| Crystal | Symmetry | Theory | Result |
|---|---|---|---|
| HfZrPd2Au2In2 | #115 | DFT-r2SCAN | imaginary part of the dielectric constant due to interband transitions at 0.5 eV 17; imaginary part of the dielectric constant due to interband transitions at 0.75 eV 24; imaginary part of the dielectric constant due to interband transitions at 1 eV 30; imaginary part of the dielectric constant due to interband transitions at 1.25 eV 24; imaginary part of the dielectric constant due to interband transitions at 1.5 eV 20; imaginary part of the dielectric constant due to interband transitions at 2 eV 13 |
| Sc2MnIr3Si4 | #115 | DFT-r2SCAN | Sc 3d partial density of states at the Fermi level per eV per Sc atom 0.82; Mn 3d partial density of states at the Fermi level per eV per Mn atom 0.54; Ir 5d partial density of states at the Fermi level per eV per Ir atom 0.42; Si 3p partial density of states at the Fermi level per eV per Si atom 0.32 |
| Cs2NpO4(O2) | Immm | DFT-r2SCAN | spacing between the uppermost valence band and the next one of like spin 0.23 eV |
| Nb2Mo | #139 | DFT-r2SCAN | reflectance at 450 nm 61 %; reflectance at 550 nm 58 %; reflectance at 633 nm 60 %; reflectance at 650 nm 60 % |
| Mn5Fe(PO4)6 | #1 | r²SCAN+U | avg. Bader charge (Mn) 1.91 e; avg. Bader charge (Fe) 2.07 e; avg. Bader charge (P) 3.90 e; avg. Bader charge (O) -1.46 e |
| KTlCdCl6 | #149 | DFT-HSE06 | theoretical VBM–CBM gap 3.6 eV |
| Ba5P4 | #62 | r²SCAN+rVV10 | mh* along c 0.55 m_e; hole effective mass along the a axis 0.97 m_e; effective hole mass parallel to b 7.0 m_e |
| YOCl | R-3m | r²SCAN+rVV10 | bulk modulus K 43 GPa |
| YCo4B4 | #86 | DFT-r2SCAN | C11 362 GPa; C12 165 GPa; C13 120 GPa; C33 487 GPa; C44 112 GPa; C66 142 GPa |
| Rb2NaBiBr6 | #14 | r²SCAN+rVV10 | nearest-neighbour bond length d(Bi–Br) 2.85 angstrom; nearest-neighbour bond length d(Na–Br) 2.89 angstrom; nearest-neighbour bond length d(Rb–Br) 3.41 angstrom |
| Rb2LiLuF6 | #225 | r²SCAN shifted to the HSE06 gap | refractive index n (λ → ∞) 1.47; electronic part of the relative permittivity (εel) 2.15; n(589 nm) 1.47; Abbe number (νd) 110; energy at which direct absorption first reaches 1 per micrometre 9.31 eV; theoretical E_onset − Eg 0.10 eV |
| ScPt7Ge2 | #139 | DFT-r2SCAN | L* value 81; CIELAB a* 0.00; CIE 1976 b* coordinate -2; chroma (C*ab) 2 |